Computed values

amorphous 2:1:3 indium-gallium-zinc oxide, O atom (bonded to 2 In and 2 Zn at 1.98 to 2.25 Å), pristine, quenched model 7 by r2SCAN (remark: such values missed their lab check; a learned potential made the glass) => oxygen-17 quadrupolar coupling C_Q 2.38 MHz, η (EFG) 0.88
the reaction CpH* → (Cp)* + H* on Mo/Si-terminated tetragonal MoSi2(110) by RPBE//rev-vdW-DF2 (remark: the barrier may be too low, as DFT didn't follow the whole path) => activation energy from the adsorbed reactant 1.01 eV, E_TS relative to the gas-phase reactant 0.57 eV
monoclinic zirconium oxide (P2_1/c), Cl–Ga defect pair (Cl_O–Ga_Zr), charge -1, spin 1/2, on the O site with 3 Zr at a mean 2.09 Å, about C1 symmetry, nucleus: Zr with 7 O at 2.03 to 2.32 Å, 3.97 Å from the atom with the most spin by HSE06 (remark: hardly checked against measurements for such a metal; this charge is never the stable one; much of the isotropic part may be the PAW potential's error; the isotropic part is numerically unsure by about 3 MHz; the orbital term is left out, and may be large; the isotropic part lacks core polarization) => ⁹¹Zr principal hyperfine coupling constant of smallest magnitude 4.27 MHz, ⁹¹Zr principal hyperfine coupling constant of intermediate magnitude 4.75 MHz, zirconium-91 principal hyperfine coupling (largest in magnitude) 6.83 MHz
OH-terminated α-cristobalite SiO2(101), 4.9 single SiOH/nm², reaction O-VO(OiPr)2* + H → O-VO(OiPr)* + iPrOH (ligand's removal by a hydrogen atom; following O-H* + VO(OiPr)3 → O-VO(OiPr)2* + iPrOH; the grafted V is bonded to one O of the surface), lateral cell area of 1.63 nm² by rev-vdW-DF2//r²SCAN+rVV10 (remark: not checked against measurements) => E_a from the adsorbed state 0.10 eV, transition state energy with respect to the isolated reactants 0.04 eV, reverse reaction barrier relative to the adsorbed product state 1.85 eV, maximum uphill energy along the full pathway through desorption, from any state to any later one 1.04 eV
amorphous In-Ga-Zn oxide (In:Ga:Zn = 2:1:2), O atom (bonded to 1 In, 1 Ga and 1 Zn; 2.54 Å from the defect) at an O vacancy (charge +2; the missing O was bonded to 2 In and 1 Zn; nearest metals In at 1.7 Å, In at 2.4 Å, Zn at 2.8 Å, Ga at 3.1 Å and Zn at 3.5 Å) by r2SCAN (remark: not checked against measurements; a learned potential made the glass; without the cell's charged background, about 0.2 eV higher per unit of positive charge; with the core hole its sign may differ) => initial-state O 1s core-level binding energy shift relative to the O average in the defect-free film -0.08 eV, change in the atom's initial-state O 1s binding energy on introducing the defect 0.25 eV
monoclinic hafnium dioxide, N–Ta defect pair (N_O–Ta_Hf), charge -1, spin 1/2, on the O site with 4 Hf at a mean 2.20 Å, about C1 symmetry, nucleus: Hf with 7 O at 2.05 to 2.24 Å, 3.44 Å from the atom with the most spin by r²SCAN on HSE06 geometries => spin-up minus spin-down electron count in the atom's Voronoi cell 0.012 electrons
CO adsorbed on bare WC(0001), ending in W, coverage 1.14 per nm², intact by r²SCAN+rVV10 => shortest C-W bond length between adsorbate and surface 1.97 Å, shortest O-W bond length between adsorbate and surface 2.33 Å, maximum adsorption-induced C–O bond length change 0.150 Å
supported Fe_2 cluster on a single layer of MoTe2, lowest-energy geometry found, no chemical reaction with the support by rev-vdW-DF2 (remark: the same calculation in r2SCAN+rVV10 missed its lab check; an atom lies within the surface; rests on an intact structure that is metastable against reacting with the surface) => E_form per atom (vs. bulk metal) 2.33 eV, per-atom atomisation energy of the adsorbed cluster into gas-phase atoms, leaving the clean slab 2.70 eV
anatase titania, Ti-site Mn, charge -1, spin 2, about D2d symmetry, nucleus: O with 2 Ti at 1.85 to 1.92 Å and 1 Mn at 2.02 Å, 2.02 Å from the atom with the most spin, mean of 4 alike by r²SCAN on HSE06 geometries => ¹⁷O C_Q -1.50 MHz, spin-up minus spin-down electron count in the atom's Voronoi cell 0.036 electrons
gallium(III) arsenide, As–O defect pair (As_Ga–O_As), charge -1, atom: Ga with 1 O at 1.89 Å and 3 As at 2.44 to 2.56 Å, 1.9 Å from the defect by r²SCAN ΔSCF (remark: such values missed their lab check, which had only other elements; one k-point can split like atoms by about 0.3 eV) => Ga 2p BE shift due to initial-state effects, relative to the perfect lattice -0.35 eV, core-hole screening component of the gallium 2p XPS chemical shift vs. the defect-free crystal 0.20 eV
gas-phase abstraction Mo((CH3)3CN)2(N(CH3)2)2 + CH3 → Mo(CH3C(CH2)(CH3)N)((CH3)3CN)(N(CH3)2)2 + CH4 by ωB97M-V//ωB97X-D3(BJ) => Eckart κ(T) for the highest transition state at T = 100 °C 14, Eckart κ(T) for the highest transition state at T = 200 °C 4.5, Eckart κ(T) for the highest transition state at T = 300 °C 2.7, Eckart κ(T) for the highest transition state at T = 400 °C 2.1
amorphous indium gallium oxide with an atomic In:Ga ratio of 1:5, O atom (bonded to 2 In and 1 Ga; 2.81 Å from the defect) at an O vacancy holding one H (charge -1; as H on metal; the missing O was bonded to 3 Ga; nearest metals Ga at 2.0 Å, Ga at 2.2 Å, Ga at 2.2 Å, Ga at 3.4 Å and In at 3.5 Å) by HSE06 on r²SCAN geometries (remark: such values missed their lab check; a learned potential made the glass; it may ionize in a larger cell; metals trap two of the electrons, and in HSE06 such forms are almost never as stable as charge +1) => oxygen-17 quadrupolar coupling C_Q 5.56 MHz
dinickel silicide (Pnma), interstitial Ni by PBEsol (remark: the same calculation in r2SCAN missed its lab check on diffusion in compounds; the path runs obliquely to this direction) => migration energy along a 0.33 eV, diffusion activation energy Q along the a axis, defect formation plus migration, stoichiometric composition at 300 °C 3.65 eV
amorphous gallium zinc oxide with an atomic Ga:Zn ratio of 1:1, O atom (bonded to 1 Ga and 2 Zn; 3.61 Å from the defect) at an O vacancy (charge +2; the missing O was bonded to 1 Ga and 3 Zn; nearest metals Ga at 2.2 Å, Zn at 2.7 Å, Zn at 2.8 Å, Zn at 2.8 Å and Zn at 3.1 Å) by LAK on r²SCAN geometries (remark: such values missed their lab check; a learned potential made the glass; includes a lasting rearrangement of the glass; the sign means little, as η is near 1) => oxygen-17 quadrupolar coupling C_Q -4.49 MHz
amorphous indium gallium oxide with an atomic In:Ga ratio of 1:2, O atom (bonded to 1 In and 3 Ga; to 3 Ga without the defect; 3.34 Å from the defect) at interstitial H (charge -1; as a hydroxyl; nearest metals Ga at 2.4 Å, Ga at 2.6 Å, In at 2.6 Å, Ga at 2.7 Å and In at 3.0 Å) by LAK on r²SCAN geometries (remark: such values missed their lab check; a learned potential made the glass; metals trap two of the electrons, and in HSE06 such forms are almost never as stable as charge +1) => oxygen-17 quadrupolar coupling C_Q 4.33 MHz
(2×1)-reconstructed Ge(100) surface with each dimer atom capped by a single H, etch step (*Ge)2(*GeH)GeH + HF(g) + H2O(g) → (*Ge)2GeHF + *GeH2 + H2O(g) (HF breaking the Ge-Ge dimer bond, with H2O as the proton's relay), 1.28 nm² slab model by RPBE//r²SCAN+rVV10 (remark: not checked against measurements) => ΔE_ads of the co-adsorbed reactant pair (negative if favorable) -0.01 eV